DFT results

With G0W0 from r2SCAN, we obtain for MgHfPd (P4/nmm, tetragonal) an inelastic lifetime τ of 2 eV electrons in the G0W0 approximation of 8.4 fs, a G₀W₀ IMFP for 2 eV electrons of 2.4 nm, a G₀W₀ IMFP for 5 eV electrons of 0.7 nm, a G0W0 hole lifetime at 2 eV of 4.3 fs and a hole IMFP at 2 eV (G0W0) of 2.4 nm.

Calculations on beta-MoSi2 (P6_222, hexagonal) with Boltzmann equation in the hybrid HSE06 yield a wave-like tunneling fraction of κ_L at room temperature from the Boltzmann transport equation with HSE06 of 1.37 %, a κ_L,max/κ_L,min at room temperature (HSE06, BTE) of 1.56, a lattice contribution to the thermal conductivity at room temperature, minimized over direction (Boltzmann equation, HSE06 hybrid functional) of 16.30 W/m-K, a mean relative phonon linewidth at room temperature (BTE, HSE06) of 0.45 % and an average lattice thermal conductivity at room temperature (HSE06) of 19.34 W/m-K. In the lab, MoSi2 (I4/mmm) shows a thermal conductivity of 55.4 W/(m K) (ceramic, 298 K, typical value).

With r2SCAN+rVV10, we obtain for CaLa2Te4 (I-42d) a calculated energy band gap of 1.54 eV.

With DFT-r2SCAN, we obtain for Hf4CuSi4 (C2/m, monoclinic) a B_0 of 162 GPa.